Q: What does DFT-PBE give for MoNbN2 (P-3m1) (+3% [0001] uniaxial strain) (remark: doubtful)?
A: The energy relative to the unstrained cell is 19.03 meV/atom.

Q: What does PET-MAD-S 1.6+D3(BJ) (machine-learned potential) give for GeSi4C5 (I-4) (-2% [110] uniaxial strain)?
A: The energy relative to the unstrained cell is 4.782 meV/atom and the uniaxial stress, positive in tension is -7.288 GPa.

Task: estimate the PET-MAD-S 1.6 (machine-learned potential) result for Ga3PAs2 (P63mc) (+1.6% biaxial strain in the (10-10) plane, other dimensions held).
Answer: energy relative to the unstrained cell 5.880 meV/atom and mean in-plane stress, positive in tension 2.556 GPa

Q: What does DFT-PBEsol give for CuPt-ordered GaInAs2 ((0001) biaxial strain, ε∥ = +2.4%, ε⊥ = 0)?
A: The energy relative to the unstrained cell is 12.13 meV/atom and the mean in-plane stress, positive in tension is 3.103 GPa.

Q: What does MACE-MPA-0 (machine-learned potential) give for InGaAl2O6 (R3) (+1% biaxial strain in the (0001) plane, other dimensions held)?
A: The energy relative to the unstrained cell is 3.176 meV/atom and the mean in-plane stress, positive in tension is 4.954 GPa.

Q: What does MACE-MPA-0 (machine-learned potential) give for Cu4PtCo2 (R3m) (ε_biax = -3.6% in the (0001) plane)?
A: The energy relative to the unstrained cell is 40.04 meV/atom and the mean in-plane stress, positive in tension is -15.61 GPa.

Task: estimate the PBE+U result for Cu2O (Pn-3m) (+3% uniaxial strain along [111]).
Answer: energy relative to the unstrained cell 0.397 meV/atom and uniaxial stress, positive in tension 0.298 GPa

Task: estimate the PET-OMat-S (machine-learned potential) result for ZnPtZr4 (C2/m) (+2% [100] uniaxial strain).
Answer: energy relative to the unstrained cell 1.323 meV/atom and uniaxial stress, positive in tension 1.003 GPa

Task: estimate the WC result for a two-dimensional crystal of NiO2 (nickel dioxide) (under an in-plane biaxial strain of +3%).
Answer: energy relative to the unstrained cell 22.48 meV/atom and mean in-plane stress, positive in tension 5.000 N/m

Task: estimate the PBE+D3(BJ) result for wurtzite InP (P63mc) (-1% biaxial strain in the (0001) plane).
Answer: energy relative to the unstrained cell 2.221 meV/atom and mean in-plane stress, positive in tension -1.389 GPa

Task: estimate the Tersoff (force field) result for orthorhombic tridymite (silica) (C2221) (ε_biax = -1.2% in the (001) plane).
Answer: energy relative to the unstrained cell 1.986 meV/atom and mean in-plane stress, positive in tension -1.693 GPa

Q: What does r2SCAN+D3(BJ)-ATM give for β-H2CdO2 (-0.5% [0001] uniaxial strain)?
A: The energy relative to the unstrained cell is 0.037 meV/atom and the uniaxial stress, positive in tension is -0.258 GPa.

Task: estimate the WC result for zinc-blende ZnS (ε_biax = -2% in the (111) plane).
Answer: energy relative to the unstrained cell 7.256 meV/atom and mean in-plane stress, positive in tension -3.128 GPa

Q: What does r2SCAN+SOC give for Ti12In2TlSn (P-6m2) (+0.75% uniaxial strain along [0001]) (remark: doubtful: it includes the strain energy of another functional's geometry)?
A: The energy relative to the unstrained cell is -0.633 meV/atom.

Q: What does PET-OMAD-S (machine-learned potential) give for 3C-silicon carbide (-1% [001] uniaxial strain)?
A: The energy relative to the unstrained cell is 0.935 meV/atom and the uniaxial stress, positive in tension is -2.899 GPa.

Task: estimate the CHGNet 0.3.0 (machine-learned potential) result for Na6S5O (P31m) (ε_biax = -0.5% in the (0001) plane) (remark: doubtful: it relaxed to a cell whose proportions differ from the given one's by over 8%).
Answer: energy relative to the unstrained cell 0.110 meV/atom and mean in-plane stress, positive in tension -0.172 GPa

Task: estimate the DFT-PBEsol result for PbHfO3 (P4mm) (+1.6% uniaxial strain along [001], other dimensions held).
Answer: energy relative to the unstrained cell 2.262 meV/atom and uniaxial stress, positive in tension 3.047 GPa

Q: What does DFT-PBEsol give for ZnCdS2 (P3m1) (+2% [11-20] uniaxial strain) (remark: doubtful: it includes the strain energy of another functional's geometry)?
A: The energy relative to the unstrained cell is 4.575 meV/atom.

Q: What does PET-OMat-S (machine-learned potential) give for NbTa2HfC4 (Cmmm) (-3% [100] uniaxial strain)?
A: The energy relative to the unstrained cell is 13.66 meV/atom and the uniaxial stress, positive in tension is -12.95 GPa.

Task: estimate the PET-OMat-S+D3(BJ) (machine-learned potential) result for Sn4Se5S3 (Cm) (uniaxial [100] strain of +1%, laterally clamped).
Answer: energy relative to the unstrained cell 0.607 meV/atom and uniaxial stress, positive in tension 0.770 GPa

Task: estimate the DFT-PBE result for NbTa3N4O4 (Cm) (ε_biax = -3% in the (100) plane).
Answer: energy relative to the unstrained cell 25.55 meV/atom and mean in-plane stress, positive in tension -9.714 GPa

Q: What does PET-OMat-S (machine-learned potential) give for Nb2LiKO6 (R3m) (ε_biax = -1.6% in the (0001) plane)?
A: The energy relative to the unstrained cell is 3.320 meV/atom and the mean in-plane stress, positive in tension is -1.979 GPa.

Task: estimate the PBE+SOC result for cassiterite (tin dioxide) (under +2.25% shear between [100] and [001]).
Answer: energy relative to the unstrained cell 1.679 meV/atom and shear stress 1.899 GPa

Task: estimate the DFT-PBE result for V2CO (R-3m) (ε_biax = +1% in the (0001) plane) (remark: doubtful: it includes the strain energy of another functional's geometry).
Answer: energy relative to the unstrained cell -2.728 meV/atom